{"compound": "calcium lanthanum sulphide (1 0 0)", "space_group": "I-42d, tetragonal", "system": "another termination", "method": "DFT (r2SCAN)", "remark": "may be polar", "surface energy [J/m2]": 1.0}
{"compound": "MoAs", "space_group": "P-6m2", "method": "DFT (r2SCAN)", "bulk modulus [GPa]": 196}
{"compound": "RhPt3Sb4", "space_group": "P-3m1, trigonal", "system": "slab: large", "method": "RPBE", "remark": "−0.32 eV on another face", "adsorption energy of S by RPBE [eV]": -0.01}
{"compound": "K2InIO6", "space_group": "Fm-3m, cubic", "method": "hybrid DFT (HSE06)", "theoretical least direct gap [eV]": 0.97}